First-principles data

Crystal  Symmetry  System  Functional  Remark  Result
SrHfO₃  R-3c  niobium replacing hafnium, 1 of 6 replaced  DFT (PBEsol)  -  total magnetization of the cell 0.920 μ_B; largest local spin magnetic moment μ_spin 0.398 μ_B
Na₅H₄F  R-3m  neutral hydrogen vacancy (site 2 of 2), calculated in a cell of 40 atoms  r2SCAN+rVV10  -  total magnetization of the cell 1 μ_B; largest local spin magnetic moment μ_spin 0.021 μ_B
beta-FeSO₄  -  neutral lithium at an interstitial site, calculated in a cell of 48 atoms  DFT (r2SCAN)  -  total magnetization of the cell 31 μ_B; largest local spin magnetic moment μ_spin 3.445 μ_B
Sr₃CuPtO₆  C2/c  niobium replacing platinum, 1 of 4 replaced  PBEsol+U  not the ground state  total magnetization of the cell 3 μ_B; largest local spin magnetic moment μ_spin 0.593 μ_B
BaNi₂P₂O₈  R-3  tin replacing phosphorus, 1 of 8 replaced  DFT (r2SCAN)  not the ground state  total magnetization of the cell 15 μ_B; largest local spin magnetic moment μ_spin 1.685 μ_B
Si2CN4  Aea2  Mn substituting for Si, 12.5% Mn  SCAN  -  total magnetization of the cell 3 μ_B; largest local spin magnetic moment μ_spin 2.586 μ_B
rutile NiF₂  -  copper replacing nickel, 1 of 8 replaced  N12  -  total magnetization of the cell 0.999 μ_B; largest local spin magnetic moment μ_spin 1.578 μ_B
BaUO₄  Pbcm  neutral oxygen vacancy (site 2 of 3), calculated in a cell of 24 atoms  DFT (r2SCAN)  -  total magnetization of the cell 1.999 μ_B; largest local spin magnetic moment μ_spin 0.650 μ_B
rock-salt CaO  Fm-3m  Ag substituting for Ca, 1 in 27  DFT (r2SCAN)  -  total magnetization of the cell 1 μ_B; largest local spin magnetic moment μ_spin 0.329 μ_B
In₂AlPAs₂  P3m1  silicon replacing arsenic (site 3 of 4), 1 of 16 replaced  TPSSh  doubtful: a missing or small moment may come from starting with too little spin, or none  total magnetization of the cell 0.000 μ_B; largest local spin magnetic moment μ_spin 0.000 μ_B
Cs₃CdCl₅  I4/mcm  neutral chlorine vacancy (6-fold site), calculated in a cell of 36 atoms  DFT (r2SCAN)  -  total magnetization of the cell 1 μ_B; largest local spin magnetic moment μ_spin 0.233 μ_B
Mg3Ga2GeO8  Cm  neutral Ga vacancy (site 1 of 2), 28-atom cell  r2SCAN+D3(BJ)-ATM  -  total magnetization of the cell 3 μ_B; largest local spin magnetic moment μ_spin 0.712 μ_B
Fe₂PtNi  I4/mmm  ruthenium replacing iron, 1 of 16 replaced  hybrid DFT (HSE06)  doubtful  total magnetization of the cell 57.57 μ_B
Sr₂OTe  P4/nmm  phosphorus replacing tellurium, 1 of 8 replaced  EV93  -  total magnetization of the cell 0.994 μ_B
SrTa₂O₆  P4/mmm  neutral strontium self-interstitial, calculated in a cell of 36 atoms  TPSS  doubtful  total magnetization of the cell 0.209 μ_B; largest local spin magnetic moment μ_spin 0.020 μ_B
AlBr₄  P-1  neutral lithium at an interstitial site, calculated in a cell of 30 atoms  PBEsol+D3  -  total magnetization of the cell 1 μ_B; largest local spin magnetic moment μ_spin 0.316 μ_B
NaHf₂VF₁₁  C2/m  neutral fluorine vacancy (site 5 of 5), calculated in a cell of 30 atoms  DFT (r2SCAN)  -  total magnetization of the cell 7 μ_B; largest local spin magnetic moment μ_spin 2.526 μ_B
SeS  P1  Sb substituting for Se (site 1 of 3), 1 in 12  DFT (LDA)  doubtful  total magnetization of the cell 0.000 μ_B; largest local spin magnetic moment μ_spin 0.000 μ_B
BaMnAs₂O₈  C2/m  neutral hydrogen at an interstitial site, calculated in a cell of 36 atoms  r2SCAN+rVV10  not the ground state  total magnetization of the cell 10 μ_B; largest local spin magnetic moment μ_spin 3.365 μ_B
InAl₃P₂As₂  Amm2  neutral arsenic vacancy (next to 4 Al), calculated in a cell of 32 atoms  DFT (PBEsol)  -  total magnetization of the cell 1 μ_B; largest local spin magnetic moment μ_spin 0.069 μ_B
CdSe  R3m  neutral cadmium vacancy (site 3 of 3), calculated in a cell of 24 atoms  DFT (r2SCAN)  doubtful: the moment doesn't fit the electron count, so bands are partly filled on this k-mesh  total magnetization of the cell 1.615 μ_B; largest local spin magnetic moment μ_spin 0.282 μ_B
PbC₂N₂S₂  C2/c  neutral nitrogen self-interstitial, calculated in a cell of 28 atoms  r2SCAN+rVV10  -  total magnetization of the cell 1 μ_B; largest local spin magnetic moment μ_spin 0.196 μ_B
InGaZnO₄  R3m  silver replacing indium, 1 of 4 replaced  r2SCAN+rVV10  -  total magnetization of the cell 2 μ_B; largest local spin magnetic moment μ_spin 0.757 μ_B
sodalite-type Ca₄Al₆O₁₃  -  indium replacing calcium, 1 of 8 replaced  DFT (r2SCAN)  -  total magnetization of the cell 0.999 μ_B; largest local spin magnetic moment μ_spin 0.301 μ_B